Calculated properties

1. Li₂₄Nb₇SbO₃₂ (space group R3m, #160): HSE06 hybrid DFT heat of formation -2.42 eV per atom
2. Sc2Co5B4 (space group Fmmm), (010) surface: RPBE oxygen adsorption energy calculated with the RPBE functional -2.546 eV
3. Mo24AgSi7 (space group Im-3): r2SCAN meta-GGA net magnetization 0.00 μ_B/atom
4. SrAl2O4 (space group P21), neutral O vacancy, O-rich: HSE06 hybrid DFT ΔEf 6.23 eV
5. DyCuOSe (space group P4/nmm), (103) surface: r2SCAN meta-GGA surface energy γ 0.80 J/m^2
6. ordered Hf₀.₇₅Zr₀.₂₅O₂ (space group P1̄, #2): HSE06 hybrid DFT net magnetization 0.00 μ_B/atom
7. Sc₅ZrN₄ (space group C2/m, #12), neutral vacant N site: r2SCAN meta-GGA total magnetic moment difference (cell with one vacancy minus perfect cell) 0.00 μ_B
8. Mg₂MnGa₃ (space group Cmcm, #63), double counting: fixed, kelvin: 600: r²SCAN+DMFT at 600 K with a fixed double counting, paramagnetic Eg (DMFT, paramagnetic) 0.0 eV, largest persistent on-site moment along one axis in the paramagnetic DMFT solution 1.72 μ_B, maximum instantaneous local moment along a single axis (DMFT) 2.55 μ_B
9. TcNi (space group P4/mmm, #123): r²SCAN, from the Fermi surface ⟨ωp⟩ 6.89 eV
10. Zn₂Ga (space group I4/mmm, #139): r²SCAN+rVV10 theoretical energy gap 0.00 eV
11. ordered Hg₀.₂₅Zn₀.₇₅Te (space group Pmn2₁, #31): DD-r²SCANH with spin-orbit coupling theoretical energy gap 1.54 eV
12. In₄SnS₈ (space group R3m, #160), temperature: 300, doping: 20: a constant relaxation time in r²SCAN with spin-orbit coupling Seebeck coefficient at 300 K and an electron concentration of 10²⁰ cm⁻³ in the constant relaxation time approximation -30 μV/K, CRTA Seebeck coefficient α at a p-type carrier density of 10²⁰ cm⁻³ and 300 K 345 μV/K